{"formula": "SrAs2Se2S2", "sg": "#1", "xc": "hybrid DFT (HSE06)", "E_mix (ref. SrAs2S4 and SrAs2Se4, both P1) [meV/atom]": -5.571}